Calculations on InPdCa [No. 62] (r2SCAN structure, axes b < a < c) with LAK + Boltzmann transport with a constant relaxation time (remark: the same calculation in r2SCAN missed its lab check on Hall coefficients for a constant mean free path; a component's sign depends on the scattering that is assumed; so anisotropic that a polycrystal's value can lie far from the mean) yield an ordinary weak-field Hall coefficient at 295 K (negative if electron-like) (field along a) of 5.02 ×10⁻¹⁰ m³/C, an ordinary weak-field Hall coefficient at 295 K (negative if electron-like) (field along b) of 1.71 ×10⁻¹⁰ m³/C, an ordinary weak-field Hall coefficient at 295 K (negative if electron-like) (field along c) of 1.75 ×10⁻¹⁰ m³/C and an ordinary weak-field Hall coefficient at 295 K (negative if electron-like) (averaged over directions) of 2.83 ×10⁻¹⁰ m³/C. With r2SCAN + Boltzmann transport with a constant mean free path, we obtain for YPdZn [P-62m] (r2SCAN structure) (remark: this method missed its lab check; a component's sign depends on the scattering that is assumed; so anisotropic that a polycrystal's value can lie far from the mean) an ordinary weak-field Hall coefficient at 295 K (negative if electron-like) (field along a) of -2.00 ×10⁻¹⁰ m³/C, an ordinary weak-field Hall coefficient at 295 K (negative if electron-like) (field along c) of 0.269 ×10⁻¹⁰ m³/C and an ordinary weak-field Hall coefficient at 295 K (negative if electron-like) (averaged over directions) of -1.25 ×10⁻¹⁰ m³/C. Calculations on Pt$_{2}$LaSi$_{2}$ [No. 129] (r2SCAN structure) with LAK + Boltzmann transport with a constant relaxation time (remark: the same calculation in r2SCAN missed its lab check on Hall coefficients for a constant mean free path; the mean Hall coefficient's sign depends on the scattering that is assumed; so anisotropic that a polycrystal's value can lie far from the mean) yield an ordinary weak-field Hall coefficient at 295 K (negative if electron-like) (field along a) of 0.753 ×10⁻¹⁰ m³/C, an ordinary weak-field Hall coefficient at 295 K (negative if electron-like) (field along c) of -0.571 ×10⁻¹⁰ m³/C and an ordinary weak-field Hall coefficient at 295 K (negative if electron-like) (averaged over directions) of 0.312 ×10⁻¹⁰ m³/C. Calculations on Pt5TlSi [P4/mmm] (r2SCAN structure) with HSE06 + Boltzmann transport with a constant relaxation time (remark: the same calculation in r2SCAN missed its lab check on Hall coefficients for a constant mean free path) yield an ordinary weak-field Hall coefficient at 295 K (negative if electron-like) (field along a) of 3.48 ×10⁻¹⁰ m³/C, an ordinary weak-field Hall coefficient at 295 K (negative if electron-like) (field along c) of 2.08 ×10⁻¹⁰ m³/C and an ordinary weak-field Hall coefficient at 295 K (negative if electron-like) (averaged over directions) of 3.02 ×10⁻¹⁰ m³/C. Calculations on GaCu$_{2}$Sr [No. 166] (r2SCAN structure) with PBEsol + Boltzmann transport with a constant mean free path (remark: the same calculation in r2SCAN missed its lab check; the mean Hall coefficient's sign depends on the scattering that is assumed; so anisotropic that a polycrystal's value can lie far from the mean) yield an ordinary weak-field Hall coefficient at 295 K (negative if electron-like) (field along a) of 1.38 ×10⁻¹⁰ m³/C, an ordinary weak-field Hall coefficient at 295 K (negative if electron-like) (field along c) of 2.40 ×10⁻¹⁰ m³/C and an ordinary weak-field Hall coefficient at 295 K (negative if electron-like) (averaged over directions) of 1.72 ×10⁻¹⁰ m³/C. Calculations on AlPtZr [No. 189] (r2SCAN structure) with r2SCAN + Boltzmann transport with a constant mean free path (remark: this method missed its lab check; so anisotropic that a polycrystal's value can lie far from the mean) yield an ordinary weak-field Hall coefficient at 295 K (negative if electron-like) (field along a) of 5.37 ×10⁻¹⁰ m³/C, an ordinary weak-field Hall coefficient at 295 K (negative if electron-like) (field along c) of 8.47 ×10⁻¹⁰ m³/C and an ordinary weak-field Hall coefficient at 295 K (negative if electron-like) (averaged over directions) of 6.40 ×10⁻¹⁰ m³/C. With r2SCAN + SOC + Boltzmann transport with a constant relaxation time, we obtain for Cu$_{6}$BaAs$_{2}$ [No. 123] (r2SCAN structure) (remark: the same calculation in r2SCAN missed its lab check on Hall coefficients for a constant mean free path) an ordinary weak-field Hall coefficient at 295 K (negative if electron-like) (field along a) of 5.14 ×10⁻¹⁰ m³/C, an ordinary weak-field Hall coefficient at 295 K (negative if electron-like) (field along c) of -4.88 ×10⁻¹⁰ m³/C and an ordinary weak-field Hall coefficient at 295 K (negative if electron-like) (averaged over directions) of 1.80 ×10⁻¹⁰ m³/C. Calculations on Pd$_{2}$LuSi$_{2}$ [No. 139] (r2SCAN structure) with r2SCAN + SOC + Boltzmann transport with a constant mean free path (remark: the same calculation in r2SCAN missed its lab check) yield an ordinary weak-field Hall coefficient at 295 K (negative if electron-like) (field along a) of 1.41 ×10⁻¹⁰ m³/C, an ordinary weak-field Hall coefficient at 295 K (negative if electron-like) (field along c) of -1.01 ×10⁻¹⁰ m³/C and an ordinary weak-field Hall coefficient at 295 K (negative if electron-like) (averaged over directions) of 0.602 ×10⁻¹⁰ m³/C. Calculations on InNi$_{3}$N [No. 221] (r2SCAN structure) with r2SCAN + SOC + Boltzmann transport with a constant mean free path (remark: the same calculation in r2SCAN missed its lab check) yield an ordinary weak-field Hall coefficient at 295 K (negative if electron-like) of 6.77 ×10⁻¹⁰ m³/C. Calculations on InNi$_{2}$Lu$_{2}$ [No. 65] (r2SCAN structure, axes c < a < b) with LAK + Boltzmann transport with a constant relaxation time (remark: the same calculation in r2SCAN missed its lab check on Hall coefficients for a constant mean free path; a component's sign depends on the scattering that is assumed; so anisotropic that a polycrystal's value can lie far from the mean) yield an ordinary weak-field Hall coefficient at 295 K (negative if electron-like) (field along a) of -3.59 ×10⁻¹⁰ m³/C, an ordinary weak-field Hall coefficient at 295 K (negative if electron-like) (field along b) of 0.065 ×10⁻¹⁰ m³/C, an ordinary weak-field Hall coefficient at 295 K (negative if electron-like) (field along c) of -1.16 ×10⁻¹⁰ m³/C and an ordinary weak-field Hall coefficient at 295 K (negative if electron-like) (averaged over directions) of -1.56 ×10⁻¹⁰ m³/C. Calculations on AuCu3-type Ga$_{3}$Lu (r2SCAN structure) with r2SCAN + SOC + Boltzmann transport with a constant relaxation time (remark: the same calculation in r2SCAN missed its lab check on Hall coefficients for a constant mean free path) yield an ordinary weak-field Hall coefficient at 295 K (negative if electron-like) of -2.51 ×10⁻¹⁰ m³/C. With r2SCAN + Boltzmann transport with a constant relaxation time, we obtain for Cs2In3 [I4/mmm] (r2SCAN structure) (remark: this method missed its lab check on Hall coefficients for a constant mean free path; its Fermi surface is small, so slight doping could change this greatly; it has a gap, or nearly one, in some functional, so may be no metal; the mean Hall coefficient's sign depends on the scattering that is assumed; may not be converged; so anisotropic that a polycrystal's value can lie far from the mean) an ordinary weak-field Hall coefficient at 295 K (negative if electron-like) (field along a) of 133 ×10⁻¹⁰ m³/C, an ordinary weak-field Hall coefficient at 295 K (negative if electron-like) (field along c) of -2340 ×10⁻¹⁰ m³/C and an ordinary weak-field Hall coefficient at 295 K (negative if electron-like) (averaged over directions) of -690 ×10⁻¹⁰ m³/C.